Computed values

| Crystal | Symmetry | Theory | Result |
|---|---|---|---|
| Ta3Rh3Pd2 | Pmmm | DFT-r2SCAN | N_5d(E$_F$) of Ta in states/(eV·Ta atom) 0.87; N_4d(E$_F$) of Rh in states/(eV·Rh atom) 0.66; N_4d(E$_F$) of Pd in states/(eV·Pd atom) 0.34 |
| orthorhombic La$_5$Al | Cmmm | DFT-r2SCAN | La 5d electron count per atom (filled states) 2.3; band center ε_5d − E$_F$ of occupied La states -0.98 eV; La 4f electron count per atom (filled states) 0.1; band center ε_4f − E$_F$ of occupied La states -0.64 eV; Al 3p electron count per atom (filled states) 2.0; band center ε_3p − E$_F$ of occupied Al states -1.26 eV |